formula & space group & case & functional & result & expt. \\
\hline
vacancy-ordered double perovskite Rb2SeBr6 & Fm-3m & at 4 GPa & HSE06 & computed smallest direct gap 2.610 eV; hole mass (harmonic mean over directions) 1.146 m_e & - \\
KNbO3 & Pm-3m & -0.5% uniaxial strain along [001] & HSE06 & computed smallest direct gap 3.562 eV; median energy of the optical transitions 7.308 eV; energy relative to the unstrained cell 0.448 meV/atom; uniaxial stress, positive in tension -2.092 GPa & - \\
Ti2FePdSb2 & I-42d, no. 122 & at 10 GPa & DD-RSH-CAM & computed smallest direct gap 1.237 eV & - \\
LiNbO3-type lithium tantalate & - & - & HSE06 & computed smallest direct gap 5.280 eV & smallest direct gap 4.9 eV (298 K) \\